Calculated properties

## Li₂Ti₃VO₈ (space group P4₃32)
r2SCAN results
remark: not the ground state
calculated density: 3.828 g/cm³
nearest-neighbor distance averaged over all atoms: 1.960 Å
unit-cell parameter a: 8.357 Å
average of the 6 shortest interatomic distances from the V site: 2.059 Å

## Pt₄In₃Sn (space group Fmmm), using the Pt₄In₃Ga cell parameters
PBEsol results
bulk modulus K: 202 GPa

## Ba₂UCuO₆ (space group Fm3̄m)
r2SCAN results
remark: doubtful: the cell is unstable against strain in DFT
stiffness matrix element C11: -591.2 GPa
stiffness matrix element C12: 472.9 GPa
stiffness matrix element C44: 52.62 GPa

## UPdSn (space group P6/mmm)
PET-OMat-S (machine-learned potential) results
mean atomic volume: 21 Å³/atom

## ScInGaTiO₆ (space group R3)
r2SCAN results
enthalpy of formation: -2.7 eV atom⁻¹

## HfTi₅C₄ (space group P3m1), under an applied pressure of 16 GPa
r2SCAN results
relative volume change: -8.667 %

## AuCu₄In (space group Cmmm), using the AuAg₄In cell parameters
PBEsol results
mean density of states in a window of roughly ±0.2 eV centred on E_F: 0.325 states/eV per atom

## K₂ZnCl₂Br₂ (space group I4/mmm), using the K₂CdCl₂Br₂ cell parameters
vdW-DF-cx results
directionally averaged hole effective mass (harmonic mean): 2.056 mₑ

## Pt3ZnSb2 (space group Cmcm)
SOGGA11 results
mean atomic volume: 20 Å³/atom

## Ca₂LaInS₄ (space group Imma), Imma ordering, 46% unlike pairs
HSE06 results
calculated bandgap: 0.6 eV

## T′-La₂CuO₄ (space group I4/mmm)
r²SCAN-L results
mean density of states in a window of roughly ±0.2 eV centred on E_F: 0.112 states/eV per atom

## Cr₃Mo₃Si₂ (space group R3̄)
PBEsol results
mean atomic volume: 13 Å³/atom